Computed values

1. monoclinic HfO2 (space group P2_1/c), Sn–Cu defect pair (Sn_{Hf}–Cu_{i}), charge 0, spin 1/2, about C1 symmetry, nucleus: O with 2 Hf at 2.02 to 2.10 Å and 1 Sn at 2.15 Å, 2.15 Å from the atom with the most spin: r²SCAN on HSE06 geometries (remark: this charge is never the stable one) oxygen-17 quadrupole coupling constant (QCC) 1.68 MHz, Voronoi spin population of the atom 0.077 electrons
2. a-SiO2 with OH coverage of 4.1 nm⁻², surface O atom (bonded to Si, and to Sn of the adsorbate; 0.1 Å above the adsorbate-free surface's top heavy atom; one of 2 alike) beside the adsorbed product of the step O-H* + O-SnCl3* → (O)2SnCl2* + HCl (earlier: SnCl4 binds at O-H and loses Cl as HCl), surface coverage 0.69 nm⁻²: r²SCAN+rVV10 (remark: one small patch, and a learned potential made the glass; the surface is metastable, as it has a lower form; the product may have lower forms) internuclear distance of the oxygen-silicon bond 1.61 Å, bond length between surface O and adsorbate Sn 1.93 Å
3. In2O3 with an amorphous structure, O atom (bonded to 4 In; 3.37 Å from the defect) at an O vacancy holding one H (charge +1; as H on metal; the missing O was bonded to 4 In; nearest metals In at 2.0 Å, In at 2.4 Å, In at 2.5 Å, In at 2.6 Å and In at 3.4 Å): LAK on r²SCAN geometries (remark: such values missed their lab check; a learned potential made the glass; the sign means little, as η is near 1) ¹⁷O quadrupolar coupling constant C_Q -1.22 MHz
4. antipolar Pbca phase of ZrO2 with 6.25% cation-site Al and 3.12% anion-site H substitution, zero stress, one Zr30Al2O62H2 special quasirandom structure (SQS): HSE06 on r²SCAN+rVV10 geometries (remark: not checked against measurements) highest occupied level relative to that of the polar Pca2_1 phase, aligned at the anions 0.00 eV, CBO with respect to the polar Pca21 phase, aligned at the anions -0.01 eV
5. elementary step CH3CHC* → CH2CHC* + H* on the Al/Cu-terminated θ-CuAl2(101) surface: r²SCAN+rVV10//rev-vdW-DF2 (remark: the same calculation in rev-vdW-DF2 missed its lab check) forward barrier E_a,fwd, referenced to the adsorbed reactant 1.44 eV
6. magnesium and tungsten co-doped AlN, hexagonal BN-like polymorph with planarity enforced, 25% and 8.33% of cation sites respectively, zero stress, one Al32Mg12W4N48 special quasirandom structure (SQS): HSE06 on r²SCAN+rVV10 geometries (remark: this method missed its lab check; a structure has almost no gap, so the k-mesh may be too coarse) computed VBM–CBM gap (counting any defect levels) 0.5 eV
7. decomposition of chemisorbed or physisorbed Al(C2H5)2Cl to surface-bound Al(C2H5)2 and Cl on Al/Ru-terminated RuAl(110): optB88-vdW//rev-vdW-DF2 (remark: the same calculation in rev-vdW-DF2 missed its lab check) forward barrier E_a,fwd, referenced to the adsorbed reactant 0.29 eV, TS energy vs. gas-phase reactant -2.00 eV
8. 2H-AlN, Mg–H defect pair (Mg_{Al}–H_{i}), total magnetization (μB): 0 for q = 0, 1 for q = -1, metastable minimum for q = -1: DD-r²SCAN (remark: one charge is never the lowest (negative U); such values missed their lab check) relaxation energy in charge state 0, from the equilibrium geometry of charge state -1 3.94 eV